[PBEsol on HSE06 geometries] low quartz (silica), F at an interstitial site adjacent to N replacing O, charge -1, spin 1/2, about C1 symmetry, nucleus: Si with 3 O at 1.66 to 1.72 Å, 1 F at 1.72 Å and 1 N at 1.73 Å, 1.73 Å from the atom with the most spin (remark: the isotropic part lacks core polarization): A_iso(²⁹Si) = 31.1 MHz, ²⁹Si dipolar hyperfine coupling T (A∥ = a_iso + 2T) = -0.99 MHz
[PBEsol on HSE06 geometries] c-silicon, F at an interstitial site adjacent to substitutional Pt, charge 0, spin 1/2, about Cs symmetry, nucleus: Si with 4 Si at 2.36 Å, 5.93 Å from the atom with the most spin, mean of 2 alike (remark: not a gapped ground state in this method; sensitive to the k-mesh; the isotropic part lacks core polarization): A_iso(²⁹Si) = -23.1 MHz, ²⁹Si dipolar hyperfine coupling T (A∥ = a_iso + 2T) = -3.12 MHz
[DD-PBE0 on HSE06 geometries] 3C-silicon carbide, Si monovacancy, 3C polytype, charge -1, spin 3/2, about Td symmetry, nucleus: Si with 4 C at 1.88 to 1.89 Å, 4.73 Å from the atom with the most spin, mean of 12 alike (remark: the isotropic part lacks core polarization): A_iso(²⁹Si) = 0.57 MHz, ²⁹Si dipolar hyperfine coupling T (A∥ = a_iso + 2T) = -0.06 MHz
[HSE06 hybrid DFT] zinc-blende Si₀.₅Ge₀.₅ (F-43m, #216), Si monovacancy adjacent to a Ge monovacancy, an ordered alloy, charge -1, spin 1/2, about C1 symmetry, nucleus: Si with 4 Ge at 2.39 to 2.42 Å, 2.39 Å from the atom with the most spin (remark: the ground state is unsure; sensitive to the k-mesh; the isotropic part lacks core polarization): A_iso(²⁹Si) = -18.0 MHz, ²⁹Si dipolar hyperfine coupling T (A∥ = a_iso + 2T) = -4.83 MHz
[PBEsol on HSE06 geometries] beta-silicon nitride, C at an interstitial site, charge +3, spin 1/2, about Cs symmetry, nucleus: Si with 4 N at 1.67 to 1.89 Å and 1 C at 2.18 Å, 2.18 Å from the atom with the most spin, mean of 2 alike (remark: the isotropic part lacks core polarization): A_iso(²⁹Si) = -13.1 MHz, ²⁹Si dipolar hyperfine coupling T (A∥ = a_iso + 2T) = -0.63 MHz
[DD-PBE0 on HSE06 geometries] disilicon dinitride oxide (Si₂N₂O) (Cmc2₁, #36), H at an interstitial site adjacent to a Si monovacancy, charge -2, spin 1/2, about C1 symmetry, nucleus: Si with 1 O at 1.63 Å and 3 N at 1.70 to 1.75 Å, 1.7 Å from the atom with the most spin (remark: the isotropic part lacks core polarization): A_iso(²⁹Si) = 25.0 MHz, ²⁹Si dipolar hyperfine coupling T (A∥ = a_iso + 2T) = -2.58 MHz
[r²SCAN on HSE06 geometries] alpha-alumina, O monovacancy adjacent to Si replacing Al, charge -2, spin 1/2, about C1 symmetry, nucleus: Si with 1 O at 1.90 Å, part of the defect and with the most spin (remark: the isotropic part lacks core polarization): A_iso(²⁹Si) = -821 MHz, ²⁹Si dipolar hyperfine coupling T (A∥ = a_iso + 2T) = -74.0 MHz